First-principles data

Calculations on tetragonal RaMoO$_4$ (space group I4$_1$/a, No. 88) with r2SCAN meta-GGA yield a NN Mo–O separation of 1.77 Å and a NN Ra–O separation of 2.84 Å. Calculations on cubic LaAg$_2$Sn (space group Fm$\bar{3}$m, No. 225) with r2SCAN meta-GGA yield a formation energy of -0.4 eV atom⁻¹. Calculations on Cs3Ca2Cl6 (space group I4/mmm) with r2SCAN+rVV10 yield an average volume of cesium atoms by Bader partitioning of 39.0 Å³, an average volume of calcium atoms by Bader partitioning of 21.8 Å³ and an average volume of chlorine atoms by Bader partitioning of 35.1 Å³. Calculations on FeNiIrGa (space group F-43m) with r2SCAN meta-GGA yield a magnetic moment per atom of 1.0 Bohr magnetons per atom.